- ordered Mg0.5Hg0.5Se [Pmn21]: r2SCAN + spin-orbit coupling (remark: The undoped crystal's own electrons and holes change the coefficient by 10 μV/K or more up to 10¹⁸ per cm³ at 900 K, and the second set's often at heavier doping and lower temperature too. Those values hang on the gap, and on giving electrons and holes the same relaxation time. r2SCAN usually makes a gap too narrow. HSE06 gives these bands a gap of 1.28 eV) undoped Seebeck coefficient (a, 600 K) -321 μV/K, undoped Seebeck coefficient (a, 900 K) -256 μV/K, undoped Seebeck coefficient (b, 600 K) -693 μV/K, undoped Seebeck coefficient (b, 900 K) -487 μV/K, undoped Seebeck coefficient (c, 600 K) -566 μV/K, undoped Seebeck coefficient (c, 900 K) -370 μV/K
- rubidium copper gold bromide Rb2CuAuBr6 [I4/mmm]: r2SCAN+rVV10 vibrational free energy (50 K) 14 meV/atom, vibrational free energy (100 K) 3 meV/atom, vibrational free energy (200 K) -34 meV/atom, vibrational free energy (298 K) -82 meV/atom, vibrational free energy (600 K) -275 meV/atom, vibrational free energy (1000 K) -590 meV/atom
- lithium erbium selenide LiErSe2 [R-3m]: DFT-r2SCAN percent change of axes for 1 percent of volume (a) 0.26, percent change of axes for 1 percent of volume (c) 0.47
- Ti3SnO8 [P2]: DFT-r2SCAN vibrational free energy (50 K) 73 meV/atom, vibrational free energy (100 K) 72 meV/atom, vibrational free energy (200 K) 66 meV/atom, vibrational free energy (298 K) 53 meV/atom, vibrational free energy (600 K) -22 meV/atom, vibrational free energy (1000 K) -176 meV/atom